Simulation summary

1. monoclinic Cs7Ag4 (space group C2/m), (1 1 -6) facet: PBEsol specific surface energy 0.14 J m-2
2. monoclinic Ca2GeSe3 (space group Cm), (0 1 0) facet: r²SCAN+rVV10 specific surface energy 0.57 J m-2